First-principles data

## K2PbSnAs2 (potassium lead tin arsenide) (space group P3m1), (11-20) surface plane, 8.4 Å film
rev-vdW-DF2 results
IP: 3.40 eV

## NbW4Mo intermetallic (space group Cmm2), (010) surface plane, 13.4 Å film
HSE results
density of states within about 0.2 eV of the Fermi energy: 0.495 states/eV per atom